crystal	space group	system	method	remark	result
scheelite SrWO4	I41/a	O vacancy	r2SCAN with HSE06 band edges	further charges may be stable	emission width at 300 K (hole capture at charge 0) 0.58 eV
4H-SiC	P63mc	Ta on Si's site, site 2a at 0 0 0	HSE06	further charges may be stable	emission width at 300 K (hole capture at charge 0) 0.44 eV
CaMg(AsO4)F	C2/c	N on O's site, site 8f at 0.11 0.22 0.62	r2SCAN with HSE06 band edges	-	emission width at 300 K (electron capture at charge 0) 0.82 eV
3R-MoSe<sub>2</sub>	R3m	F incorporated on the Se sublattice, Wyckoff position 3a (0, 0, 0.25)	r2SCAN+rVV10 with HSE06 band edges	-	emission width at 300 K (hole capture at charge 0) 0.33 eV
alpha-AlF<sub>3</sub>	-	Al interstitial	r2SCAN with HSE06 band edges	further charges may be stable	emission width at 300 K (hole capture at charge +2) 1.09 eV
Ca4AsPO	I4mm	P vacancy	r2SCAN with HSE06 band edges	further charges may be stable	emission width at 300 K (hole capture at charge +1) 0.40 eV
6H-ZnS	P63mc	S vacancy, site 2b at 1/3 2/3 0.29	r2SCAN with HSE06 band edges	-	emission width at 300 K (hole capture at charge +1) 0.58 eV
olivine-type Ca<sub>2</sub>GeO<sub>4</sub>	-	Sb incorporated on the Ge sublattice	r2SCAN with HSE06 band edges	-	emission width at 300 K (hole capture at charge 0) 0.80 eV